DFT results

hydroxylated α-cristobalite SiO2(101) with 4.9 single silanols per nm², reaction O-Mn(EtCp)* + H2O → O-Mn(OH)* + EtCpH (co-reactant's ligand exchange; following O-H* + Mn(EtCp)2 → O-Mn(EtCp)* + EtCpH; the grafted Mn is bonded to one O and one OH of the surface), 1.63 nm² slab cell
functional: r2SCAN+rVV10
remark: not checked against measurements
adsorption energy before reaction, E(adsorbed) − E(separated): -0.79 eV
reaction energy from separated reactants to separated products: 0.10 eV
pre-desorption reaction energy, from separated reactants to adsorbed products: -0.70 eV
desorption energy of the gaseous product: 0.80 eV